K2Mg(SO4)2·6H2O (P21/c) by r2SCAN → rms vibrational amplitude of potassium along a single axis at T = 298 K 0.166 angstrom, rms vibrational amplitude of magnesium along a single axis at T = 298 K 0.122 angstrom, rms vibrational amplitude of hydrogen along a single axis at T = 298 K 0.185 angstrom, rms vibrational amplitude of sulfur along a single axis at T = 298 K 0.125 angstrom, rms vibrational amplitude of oxygen along a single axis at T = 298 K 0.157 angstrom